First-principles data

formula & symmetry & case & functional & remark & result \\
\hline
TaW$_{2}$MoN$_{4}$(11$\bar{2}$0) surface & P$\bar{6}$m2, no. 187 & 7.1 Å film & PBEsol & - & electron work function 4.4 eV \\
RuPd$_{2}$NiGe$_{2}$(001) surface & P4$_{2}$/nmc, no. 137 & 19.1 Å film & LDA & - & theoretical band gap 0.0 eV \\
ZrCu$_{2}$Ga & Fm$\bar{3}$m, no. 225 & gallium-site mercury (HgGa), 1 in 8 & r²SCAN & doubtful & ΔE$_{sub}$ 0.5 eV \\
RuCo$_{8}$S$_{8}$ & I4/mmm, no. 139 & sulfur-site chlorine (ClS) (4-fold site), 1 in 16 & r²SCAN & - & lattice parameter a 6.929 angstrom; c-axis length 9.802 angstrom; average distance from the dopant site to its 4 nearest neighbors 2.156 angstrom; relative change in volume per atom 0.502 % \\
Sr$_{2}$Rh$_{4}$InAs$_{3}$ & C222, no. 21 & rhodium-site platinum (PtRh) (site 2 of 3), 1 in 12 & r²SCAN & - & ΔE$_{sub}$ 0.3 eV \\
GdRuSi & P4/nmm & - & r²SCAN & - & theoretical band gap 0.0 eV \\
Y$_{6}$As$_{2}$SbBi$_{3}$ & P$\bar{1}$, no. 2 & yttrium-site calcium (CaY) (next to 3 As and 3 Bi), 1 in 18 & PET-OMat-S (machine-learned potential) & - & ΔE$_{sub}$ 0.6 eV \\
Sr2As5P & Cm & - & LDA & - & heat of formation -0.6 eV atom⁻¹ \\
RuPtGa$_{2}$ & P4/mmm, no. 123 & neutral platinum vacancy defect (VPt), 32-atom cell & r²SCAN & - & electronic density of states near the Fermi level (within about 0.4 eV) 0.310 states/eV per atom \\
ZrSnSe$_{2}$S$_{2}$ & P$\bar{4}$, no. 81 & neutral tin vacancy defect (VSn) (next to 4 Se), 24-atom cell, from the pure elements & PET-OMAD-S (machine-learned potential) & - & ΔE$_{f}$ 2.2 eV \\
ordered CuIn$_{0.5}$Al$_{0.5}$S$_{2}$(100) surface & I$\bar{4}$2m, no. 121 & 5.4 Å film & PBEsol & - & electron affinity 3.8 eV \\
V3B2 & P4/mbm & (101) surface, 6.6 Å film & r²SCAN & - & mean nearest-neighbour distance 2.030 angstrom; separation of the film's two opposite outermost atomic planes 5.922 angstrom; closest atom–atom distance 1.746 angstrom \\
RhPdZnGa & - & (110) slab, about 8 Å thick, with Sn for the outermost Ga & HSE06 & - & electron work function 4.6 eV \\
TiBi$_{2}$(101) surface & I4/mcm, no. 140 & 6.7 Å film & r²SCAN & - & electron work function 4.2 eV \\
Mg$_{4}$Pd$_{2}$Ag$_{3}$(10$\bar{1}$0) surface & P$\bar{3}$m1, no. 164 & 7.8 Å film & r2SCAN+D3(BJ)-ATM & - & electron work function 4.0 eV \\
Se & C2221 & - & HSE06+D3(BJ) & - & average electron effective mass 0.72 mₑ \\
Zr$_{2}$NbPd(110) surface & P4/mmm, no. 123 & 4.7 Å film & PET-OMAD-S (machine-learned potential) & - & surface energy per unit area 1.6 J m-2 \\
Hf2TiO6 & P42/mnm & (001) surface, 14.0 Å film & HSE06 & - & mean nearest-neighbour distance 1.951 angstrom; separation of the film's two opposite outermost atomic planes 12.45 angstrom; closest atom–atom distance 1.848 angstrom \\
ordered In$_{0.25}$Ga$_{0.75}$Te$_{0.5}$Se$_{0.5}$ & R3m, no. 160 & gallium-site iron (FeGa) (next to 1 Ga and 3 Se), 1 in 12 & rVV10 & doubtful: the moment doesn't fit the electron count, so bands are partly filled on this k-mesh & net spin magnetization integrated over the cell 3.222 μ_B; largest local spin magnetic moment μ$_{spin}$ 2.956 μ_B \\
Sr$_{2}$MgIn$_{7}$ & P$\bar{4}$m2, no. 115 & neutral native strontium interstitial (Sr$_\text{i}$), 40-atom cell & r2SCAN+D3(BJ)-ATM+SOC & - & electronic density of states near the Fermi level (within about 0.4 eV) 0.308 states/eV per atom \\
PdAu$_{2}$Ag$_{5}$ & Pbam, no. 55 & neutral gold on the palladium site (AuPd), 32-atom cell & PBEsol & - & electronic density of states near the Fermi level (within about 0.4 eV) 0.289 states/eV per atom \\
CsTlCu$_{2}$Cl$_{4}$(100) surface & I222, no. 23 & 7.4 Å film & r²SCAN & - & theoretical direct band gap 3.244 eV \\
Rb$_{2}$TaSCl$_{5}$ & I4mm, no. 107 & sulfur-site antimony (SbS), 1 in 4 & r²SCAN & - & ΔE$_{sub}$ 3.9 eV \\
Cr$_{2}$ZnC & P6$_{3}$/mmc, no. 194 & - & r²SCAN & - & lattice parameter a 2.834 angstrom; c-axis length 12.73 angstrom \\